Co2Se (Cmcm) / r2SCAN+rVV10 / monolayer thickness excluding van der Waals radii 4.77 Å / interlayer spacing in the crystal 7.32 Å / minimum interlayer atom–atom distance 3.63 Å
S3TaTl (Pnma, orthorhombic), point defect P_{S}, 4c site (0.31, 0.25, 0.5) / r2SCAN with HSE06 band edges / charge-state transition level (3+/2+) referenced to the VBM 0.71 eV / charge-state transition level (3+/2+) under the CBM 0.38 eV
Ba3O4Zn (R-3c, rhombohedral), (10-11) face, terminated by a half layer of O, with Ba beneath, from the bulk band edges / HSE06 / electron affinity χ 1.2 eV
alpha-PbO2-type SnO2 (Pbcn), (023) surface, ending in SnO2 over SnO2 / r2SCAN / surface energy γ 1.8 J/m^2
Ca2NbO6Rh (P2_1/c, monoclinic), (010) face, terminated by 2 O, with Ca beneath / r2SCAN / shift of the outer O atoms toward the vacuum, relative to the slab midplane -0.19 Å
AgCaSbTe3 (P2_1/m, monoclinic), point defect Sb_{Ca} / r2SCAN+rVV10 with HSE06 band edges / charge-state transition level (+/0) referenced to the VBM 0.62 eV / donor ionization energy (+/0) 0.60 eV / acceptor ionization energy (0/-) 0.89 eV / charge-state transition level (0/-) under the CBM 0.33 eV
In5La9Ru4 (I4/mmm, tetragonal), (101) face, Ru-terminated, with 2 La beneath / r2SCAN / work function Φ 3.0 eV
MgFeAlO4 (P4122), (110) surface, ending in half a plane of Mg over FeAlO3 / r2SCAN+U / shift of the outer Mg atoms toward the vacuum, relative to the slab midplane -0.79 Å
hexagonal GaN, point defect Li_{Ga} / HSE06 / charge-state transition level (+/0) referenced to the VBM 0.05 eV / donor ionization energy (+/0) 3.15 eV / acceptor ionization energy (0/-) 0.59 eV / charge-state transition level (0/-) under the CBM 2.61 eV / charge-state transition level (-/2-) referenced to the VBM 1.17 eV / charge-state transition level (-/2-) under the CBM 2.03 eV; vs experiment: GaN (P63mc): defect level above the valence band = 0.75 eV (for Li, acceptor, approximate, from broad PL band assuming conduction band to acceptor recombination, photoluminescence); GaN (wurtzite, P63mc): defect level above the valence band = 0.75 eV (for Li, acceptor, Ga site)
double perovskite MgMoO6Sr2 (I4/m, tetragonal), point defect Pr_{Sr} / r2SCAN with HSE06 band edges (remark: further charges may be stable; Its formation energy is below zero at every Fermi level, so either the crystal takes up this defect in bulk, or a competing phase that would limit it isn't listed) / ZPL (h⁺ capture at q = 0) 2.94 eV / E_rel (h⁺ capture at q = 0) 0.81 eV / average phonon energy for hole capture in charge state 0 75 meV / lower-bound Huang-Rhys factor for capture of a hole by the defect with charge 0 10.8 / classical nonradiative hole-trapping barrier (defect charge 0 before capture) 1.39 eV / PL band maximum ħω_max for radiative capture of a VBM hole in charge state 0 2.13 eV
MnSiTb (P4/nmm, tetragonal), (102) face, Si-terminated, with Tb and Mn beneath / r2SCAN / work function Φ 3.8 eV
zinc-blende ZnS (F-43m), Cl on S's site / r2SCAN (remark: the host may rearrange around Cl_S(-1); at or just beyond a band edge in HSE06) / charge-state transition level (+/-) referenced to the VBM 2.84 eV